When a defect pair of boron on the gallium site and an arsenic monovacancy in gallium arsenide (GaAs) (charge 0, spin 1/2, about Cs symmetry, nucleus: As with 4 Ga at 2.44 to 2.50 Å, 6.59 Å from the atom with the most spin, mean of 2 alike) is calculated with DFT-HSE06 (remark: this charge is never the stable one; the isotropic part lacks core polarization; in a test radical the isotropic part was over 25% off the all-electron value), the ⁷⁵As hyperfine principal component A1 (ordered by increasing magnitude) is 44.2 MHz, the ⁷⁵As hyperfine principal component A2 (ordered by magnitude) is 44.7 MHz and the ⁷⁵As principal hyperfine coupling constant of largest magnitude is 49.4 MHz.